formula  symmetry  method  remark  enthalpy of formation [eV per atom]
In$_{3}$BAs$_{3}$Sb  Pm, no. 6  GGA-PBEsol  -  0.13
SnSTe  F-43m  PET-OMat-S (machine-learned potential)  -  -0.25
magnesium metaphosphate (MgP$_{2}$O$_{6}$)  C2/m, no. 12  GGA-PBEsol  -  -2.25
NbTaSi$_{2}$As$_{2}$  P4mm, no. 99  MS1  -  -0.50
IrCoGe$_{2}$Si$_{2}$  R$\bar{3}$m, no. 166  r²SCAN  -  -0.23
InCuCa$_{2}$  P4/mmm, no. 123  rev-vdW-DF2  doubtful: it includes the strain energy of another functional's geometry  -0.29
In$_{4}$NP$_{2}$As  R3m, no. 160  DFT-LDA  doubtful: it includes the strain energy of another functional's geometry  -0.05
ZrSnI$_{4}$Cl$_{2}$  P$\bar{1}$, no. 2  PET-OMAD-S (machine-learned potential)  -  -1.09
BiAgCaSr  F$\bar{4}$3m, no. 216  r²SCAN  -  -0.69
In$_{4}$As$_{3}$Sb  Amm2, no. 38  GGA-PBEsol  -  -0.14
Ge4S6SeTe  R3m  rev-vdW-DF2  doubtful: it includes the strain energy of another functional's geometry  -0.23
Zn₆SeSTe₄  I222, #23  PET-OMAD-S (machine-learned potential)  -  -0.35
LiTi2C  R3m  GGA-PBEsol  -  -0.39
CuK$_{4}$RbO$_{2}$Te  P4/mmm, no. 123  GGA-PBEsol  -  -1.08
HfCa$_{6}$O$_{8}$  Fm$\bar{3}$m, no. 225  DFT-LDA  -  -3.62
K$_{4}$Br$_{2}$IClF$_{4}$  Amm2, no. 38  DFT-LDA  -  -2.19
AgYAs  P6$_{3}$/mmc, no. 194  TM  -  -0.73
ordered SnS₀.₂₅Se₀.₂₅Te₀.₅  R3m  MACE-MPA-0 (machine-learned potential)  -  -0.35
InMoTaC  P$\bar{3}$m1, no. 164  r²SCAN  -  -0.27
In$_{3}$Ga$_{3}$P$_{5}$Bi  Cm, no. 8  r2SCAN+SOC  doubtful: it includes the strain energy of another functional's geometry  -0.30
Sr4ZnAu  P4/mmm  HSE  -  -0.20
SnSc$_{2}$ZnN$_{4}$  I$\bar{4}$, no. 82  WC  doubtful: it includes the strain energy of another functional's geometry  -0.88
SnAuCu  I4mm, no. 107  AM05  -  -0.05
PbCaS2  R-3m  r²SCAN  -  -1.55